the strontium vanadium oxide Sr2VO4 in No. 14 was studied in r²SCAN+U, where its electron density of states mass equals 18 m_e, its effective density of conduction states at 300 K equals 1.9e+21 per cm³, its distance to the next conduction band of its spin equals 0.00 eV, its hole mass equals 23 m_e, its hole density of states mass equals 20 m_e and its effective density of valence states at 300 K equals 2.2e+21 per cm³.